optB86b-vdW predicts that the point defect Ge(Sb) (site 4 of 6) in a sheet of SSb2SeTe (1 of 18 replaced) has a theoretical electronic gap between occupied and empty levels of 0.000 eV.
PBEsol gives ordered CoGa0.2Al0.8 [P4/mmm, no. 123] (remark: without LO-TO splitting) a highest phonon wavenumber at q = 0 (without LO–TO splitting) of 414 cm⁻¹.
PBEsol gives the point defect Au(Cu) (next to 8 Cu) in β1-AlCu3 (1 of 24 replaced) a density of states within about 0.4 eV of the Fermi energy of 0.274 states/eV per atom.
LDA predicts that Mo substituting for Ge in Ge [P-3m1] (1 in 36) (remark: doubtful: the moment doesn't fit the electron count, so bands are partly filled on this k-mesh) has a total spin magnetic moment of the cell of 0.772 Bohr magnetons and a highest spin magnetic moment among all atomic sites of 0.616 Bohr magnetons.
r2SCAN predicts that a (110)-oriented surface of YScAuAg intermetallic [F-43m, no. 216] (9.8 Å thick film) has a WF of 3.44 eV.
r2SCAN gives the point defect Ga(In)[0] (site 3 of 3) in ordered In0.375Ga0.625Sb [Pmm2, no. 25] (32 atoms per supercell, pure elements as reference) a defect formation energy of -0.04 eV.
PBEsol gives a film with its surfaces parallel to the (001) planes of scandium vanadium antimonide (ScVSb) (thickness ≈ 13 Å, indices referred to the ordered cell, Zr substituted for the outermost Sc) a net magnetic moment μ of 0.05 Bohr magnetons per atom.
r2SCAN+D3(BJ) gives the point defect Ga(Zn) in lithium zinc chloride (LiZnCl3) [Cmc21, no. 36] (1 of 6 replaced) a total spin magnetic moment of the cell of 1 Bohr magnetons and a highest spin magnetic moment among all atomic sites of 0.319 Bohr magnetons.
r2SCAN predicts that Ga substituting for Al (site 1 of 4) in SrLa3Al8 [P3m1] (1 in 24) has an a of 5.758 Å, a lattice parameter c of 9.478 Å, a mean dopant-site bond length (CN = 6) of 2.899 Å and a ΔV/V (per-atom volumes) of -0.058 %.
MACE-MPA-0 (machine-learned potential) gives TiFe2Al5 intermetallic [I4/mmm, no. 139] (remark: doubtful: it relaxed to a cell whose proportions differ from the given one's by over 8%) a lowest optical-branch frequency at the BZ center (negative for an imaginary mode) of 166.8 cm⁻¹.
PBEsol gives ordered Cd0.1Hg0.1Zn0.8S0.2Te0.8 [Cm, no. 8] a mixing energy relative to HgZn4STe4 and CdZn4STe4 in the R3m structure of 0.115 meV atom⁻¹.
r2SCAN predicts that the point defect Pt(Fe)[0] (14-fold site) in FePtNi intermetallic [P4mm, no. 99] (24-site supercell) has a density of states within about 0.4 eV of the Fermi energy of 0.877 states/eV per atom, a spin polarisation of the electronic states near the Fermi level of -60.75 %, a total spin magnetic moment of the cell of 29.91 Bohr magnetons and a highest spin magnetic moment among all atomic sites of 3.171 Bohr magnetons.